Computed values

| crystal | method | remark | reaction enthalpy ΔH_r (298 K) [kJ/mol] |
|---|---|---|---|
| oxidative addition Ir(CH2CHCH2)(CO)2(g) + CH3OH(g) → IrH(CH2CHCH2)(CH3O)(CO)2(g) | PW6B95-D3(BJ)//ωB97X-D3(BJ) | the same calculation in ωB97M-V missed its lab check on transition metals' reaction enthalpies | 29.8 |